According to r2SCAN+rVV10, rhombohedral Ra2N in R-3m has a magnetic moment of 0.00 μB/atom.